We ran ωB97M-V//ωB97X-D3(BJ) on gaseous ReH (name: rhenium monohydride) (remark: not checked against measurements; includes a large, rough spin-orbit shift) and found that its anion vertical detachment energy is 0.63 eV.

We ran CCSD(T)//ωB97X-D3(BJ) on gaseous CH2ClBr (name: bromochloromethane) (remark: not checked against measurements; not a one-electron transition, so may not be a spectrum's first strong band) and found that its anion vertical detachment energy (the anion is in loosely held pieces) is 3.62 eV.

We ran ωB97M-V//ωB97X-D3(BJ) on gaseous Fe(acac)2 (name: bis(acetylacetonato)iron) (remark: not checked against measurements; spin-contaminated; not a one-electron transition, so may not be a spectrum's first strong band) and found that its anion vertical detachment energy is 0.53 eV.

When gaseous WO(OMe)2 (name: dimethoxooxotungsten) is calculated with ωB97M-V//ωB97X-D3(BJ) (remark: not checked against measurements; spin-contaminated), the anion vertical detachment energy is 1.15 eV.

When gaseous SiF3(NHMe) (name: trifluoro(methylamino)silane) is calculated with r2SCAN-D4//ωB97X-D3(BJ) (remark: not checked against measurements; the ion is at best metastable), the anion vertical detachment energy is 1.79 eV.

When gaseous IrMeF (name: fluoro(methyl)iridium) is calculated with B2GP-PLYP-D3(BJ)//ωB97X-D3(BJ) (remark: not checked against measurements; a ground state's spin is unsure; spin-contaminated), the anion vertical detachment energy (the anion is rearranged) is 2.84 eV.

We ran B2GP-PLYP-D3(BJ)//ωB97X-D3(BJ) on gaseous ZnEt2(thf) (name: diethyl(tetrahydrofuran)zinc) (remark: not checked against measurements; the ion is at best metastable) and found that its anion vertical detachment energy (the anion is in loosely held pieces) is 0.27 eV.

We ran PBE0-D3(BJ)//ωB97X-D3(BJ) on gaseous CoF2Cl (name: chlorodifluorocobalt) (remark: not checked against measurements; not a one-electron transition, so may not be a spectrum's first strong band) and found that its anion vertical detachment energy is 4.41 eV.